Calculated properties

SevenNet-l3i5 (machine-learned potential) run on RuPtO4 [Cmmm], substitutional F impurity at the O site (next to 1 Pt and 2 Ru), on 1 of 16 sublattice sites finished: substitutional energy = -0.7 eV
LDA run on TaWSe4 [P-6m2], I substituting for Se (next to 3 Ta), 1 in 16 (remark: doubtful: it includes the strain energy of another functional's geometry) finished: substitutional energy = -0.1 eV
PET-MAD-S 1.6 (machine-learned potential) run on SnSi2Ge3 [P3m1], B substituting for Si (site 2 of 2), 1 in 8 finished: substitutional energy = 1.0 eV
r2SCAN run on HfTiSi2 [P21/m], substitutional Nb impurity at the Hf site, on 1 of 8 sublattice sites (remark: doubtful: it includes the strain energy of another functional's geometry) finished: substitutional energy = 0.3 eV
SevenNet-0+D3(BJ) (machine-learned potential) run on TiSi2O6 [C2], substitutional F impurity at the O site (site 3 of 3), on 1 of 24 sublattice sites finished: substitutional energy = 0.8 eV
SevenNet-l3i5 (machine-learned potential) run on InGaAlAs3 [P3m1], Sn substituting for In, 1 in 4 finished: substitutional energy = 0.5 eV
r²SCAN+rVV10 run on Zr2N [P42/mnm], Hf substituting for Zr, 1 in 16 (remark: doubtful: it includes the strain energy of another functional's geometry) finished: substitutional energy = 0.0 eV
LDA run on TiZrS3Se [P3m1], In substituting for Zr, 1 in 4 (remark: doubtful: it includes the strain energy of another functional's geometry) finished: substitutional energy = 4.5 eV
LDA run on Si5Ge3 [P-43m], substitutional N impurity at the Si site (next to 3 Ge and 1 Si), on 1 of 20 sublattice sites (remark: doubtful) finished: substitutional energy = 1.3 eV
PBE run on Ga3As2Bi [P1], substitutional Al impurity at the Ga site (site 5 of 6), on 1 of 12 sublattice sites (remark: doubtful) finished: substitutional energy = -0.1 eV
SevenNet-l3i5 (machine-learned potential) run on Pb4Sn3S2Se5 [C2], Al substituting for Sn (next to 6 Se), 1 in 6 finished: substitutional energy = -0.3 eV
PBE+D4 run on Cd3ZnS2Se2 [P3m1], substitutional Mg impurity at the Zn site, on 1 of 4 sublattice sites (remark: doubtful: it includes the strain energy of another functional's geometry) finished: substitutional energy = -1.3 eV
SevenNet-l3i5 (machine-learned potential) run on ScTiN2 [Pmmn], substitutional Mg impurity at the Ti site, on 1 of 8 sublattice sites finished: substitutional energy = 1.7 eV
r2SCAN run on Sn2S3Se [P2/m], Cl substituting for Se, 1 in 4 (remark: doubtful: it includes the strain energy of another functional's geometry) finished: substitutional energy = -0.4 eV
PBE+D3(BJ) run on Sn2PtS4Se2 [P3m1], substitutional Bi impurity at the Se site (next to 3 Pt), on 1 of 8 sublattice sites (remark: doubtful) finished: substitutional energy = 0.8 eV
r²SCAN+rVV10 run on WMoTe4 [P-6m2], Fe substituting for Mo, 1 in 4 finished: substitutional energy = 1.8 eV